In experiments on unstrained GeO2 (rutile structure, P42/mnm), the density is 6.279 g/cm³ (298 K). In experiments on unstrained GeO2 (tetragonal, P42/mnm), a = 4.396, c = 2.863 Å. Within PBEsol, rutile GeO2 (P4_2/mnm, #136) (+4.5% (100) biaxial strain) is found to have a lattice parameter c of 3.016 Å, a theoretical density of 5.892 g/cm3, a ⟨d_NN⟩ of 1.926 Å, a shortest center-to-vertex distance in the O coordination polyhedron of 1.926 Å, a longest O–X distance (X = first-shell neighbor) of 1.934 Å and a strain perpendicular to the (100) plane of -4.652 %.
B3N2P (I-4m2, #119) (+1% (100) biaxial strain) was studied in PBEsol, where its lattice parameter c equals 11.98 Å, its theoretical density equals 3.273 g/cm3, its ⟨d_NN⟩ equals 1.675 Å, its shortest center-to-vertex distance in the N coordination polyhedron equals 1.631 Å, its longest N–X distance (X = first-shell neighbor) equals 1.648 Å and its strain perpendicular to the (100) plane equals -0.298 %.
Within PBEsol, Al3PAs2 (P3m1, #156) (-2% (10-10) biaxial strain) is found to have a lattice parameter c of 9.531 Å, a theoretical density of 3.362 g/cm3, a ⟨d_NN⟩ of 2.390 Å, a shortest center-to-vertex distance in the Al coordination polyhedron of 2.346 Å, a longest Al–X distance (X = first-shell neighbor) of 2.436 Å and a strain perpendicular to the (10-10) plane of 1.448 %.
Measurements on unstrained CuBa2O2Cl (R-3m) find a = 4.264, c = 28.57 Å (X-ray diffraction). Within PBEsol, CuBa2O2Cl (R-3m, #166) (under uniaxial strain of +1.5% in the [0001] direction) is found to have a lattice parameter c of 28.54 Å, a theoretical density of 4.605 g/cm3, a ⟨d_NN⟩ of 2.294 Å, a shortest center-to-vertex distance in the Cl coordination polyhedron of 3.306 Å, a longest Cl–X distance (X = first-shell neighbor) of 3.306 Å and an average Poisson strain of -0.443 %.